First-principles data

| compound | symmetry | case | functional | remark | result |
|---|---|---|---|---|---|
| alpha-Sr2VO4 | - | Ru_V, 1/5 substitution | r2SCAN+rVV10 | doubtful | electronic density of states near the Fermi level (within about 0.4 eV) 0.213 states/eV per atom; near-E_F spin polarization 93.59 %; net spin magnetisation per cell 2 μ_B; maximum local spin moment 0.626 μ_B |
| Hf2TaAu intermetallic | P4/mmm, no. 123 | neutral Ta_Hf, 32-site supercell | r2SCAN meta-GGA | - | electronic density of states near the Fermi level (within about 0.4 eV) 0.827 states/eV per atom |
| ZrTa2C3 (zirconium tantalum carbide) | Immm, no. 71 | neutral B_i, 30-site supercell | r2SCAN meta-GGA | - | electronic density of states near the Fermi level (within about 0.4 eV) 0.249 states/eV per atom |
| Ca2YAu2AgIn3 | Cm | - | MS-B86bl | - | electronic density of states near the Fermi level (within about 0.4 eV) 0.487 states/eV per atom |
| molybdenum diarsenide (MoAs2) | C2/m, no. 12 | - | r2SCAN+SOC | - | electronic density of states near the Fermi level (within about 0.4 eV) 0.362 states/eV per atom |
| SrAg5Al7 intermetallic | Imm2, no. 44 | - | vdW-DF-cx | - | electronic density of states near the Fermi level (within about 0.4 eV) 0.256 states/eV per atom |
| MoAl5 intermetallic | R-3c, no. 167 | - | r2SCAN+SOC | - | electronic density of states near the Fermi level (within about 0.4 eV) 0.258 states/eV per atom |
| NbW7 intermetallic | R-3m, no. 166 | neutral W_Nb, 32-site supercell | r2SCAN meta-GGA | - | electronic density of states near the Fermi level (within about 0.4 eV) 0.384 states/eV per atom |
| TiW2NbSe8 (titanium tungsten niobium selenide) | P-6m2, no. 187 | neutral V_W, 36-site supercell | rVV10 | - | electronic density of states near the Fermi level (within about 0.4 eV) 0.620 states/eV per atom |
| YScRhPt intermetallic | P4mm, no. 99 | neutral Pt_Rh, 32-site supercell | r2SCAN meta-GGA | - | electronic density of states near the Fermi level (within about 0.4 eV) 0.532 states/eV per atom |
| ZrMoN2 | P-6m2 | - | GGA-PBEsol | - | electronic density of states near the Fermi level (within about 0.4 eV) 0.419 states/eV per atom |
| Y3Zn9Al2 intermetallic | C2/m, no. 12 | neutral Y_Al, 28-site supercell | HISS | - | electronic density of states near the Fermi level (within about 0.4 eV) 0.343 states/eV per atom |
| ScNi5Ga7 intermetallic | C2, no. 5 | - | r2SCAN meta-GGA | doubtful: the average over energy may be far from the value at the Fermi level itself, and can even change the other way | electronic density of states near the Fermi level (within about 0.4 eV) 0.476 states/eV per atom |
| Ti3SnC (titanium tin carbide) | Cmcm, no. 63 | - | HSE06 hybrid DFT | - | electronic density of states near the Fermi level (within about 0.4 eV) 0.474 states/eV per atom |
| ScMnPt2 | P4/mmm | neutral Mn vacancy, 32-atom cell | r2SCAN meta-GGA | - | electronic density of states near the Fermi level (within about 0.4 eV) 0.330 states/eV per atom; near-E_F spin polarization -50.86 %; net spin magnetisation per cell 28.43 μ_B; maximum local spin moment 4.161 μ_B |
| Sr2MgPt4Ga3 intermetallic | P-4m2, no. 115 | neutral Pt_Ga (8-fold site), 40-site supercell | WC | - | electronic density of states near the Fermi level (within about 0.4 eV) 0.449 states/eV per atom |